compound, symmetry, case, theory, remark, electron effective mass m* [m₀]
Ca2MoSeO8, P2/c, 2/2 superlattice, hybrid DFT (HSE06), -, 2.84
Na2SrSe2, P-3m1, -, DFT (r2SCAN), -, 0.25
Ag4Si2TeSSe4, Cm, 1/1 superlattice, LAK, -, 0.20
CsRbCu2SSe, Amm2, 1/1 superlattice, DFT (r2SCAN), -, 0.40
ScSeF, P4/nmm, -, WC, -, 0.48
ScGaNb2O8, P2, 1/1 superlattice, DFT-PBEsol, -, 1.74
K2BiSbS2Te2, Pm, 3 + 3 superlattice, DFT-PBEsol, -, 0.18
Sr2Y2Ag2SeSTe4, Amm2, -, DFT (r2SCAN), -, 0.52
CsRbCaMgSb2, Pm, 2/2 superlattice, hybrid DFT (HSE06), -, 0.18
Mg2ZnCdSSe3, Cm, 1/1 superlattice, GLLB-SC, -, 0.17
ordered Sr0.5Ca0.5O, R-3m, 1/1 superlattice, DFT (r2SCAN), -, 0.54
CaMg2Se3, P-3m1, -, hybrid DFT (HSE06), -, 0.36
wolframite-type MgMoO4, P2/c, -, DFT (r2SCAN), -, 1.82
HfTiFe3As2, R3m, 1 + 1 superlattice, vdW-DF2, doubtful, 1.50